Computed values

TaTi3Si3Ge (No. 6) (+3.6% shear deformation between [100] and [010]) was studied in GGA-PBEsol, where its mean distance to the closest neighbouring atom equals 2.574 Å, its distance from tantalum to the closest atom in its first coordination shell equals 2.576 Å and its distance from tantalum to the furthest atom in its first coordination sphere equals 2.945 Å.